Simulation summary

melt-quenched amorphous InGaZnO4 (quench rate 270 K/ps), In atom (bonded to 5 O at 2.08 to 2.18 Å), defect-free quenched configuration #5 | r2SCAN meta-GGA (remark: such values missed their lab check, which had only other elements; a learned potential made the glass) | C_Q(¹¹⁵In) 222 MHz | asymmetry η_Q of the quadrupole coupling tensor 0.68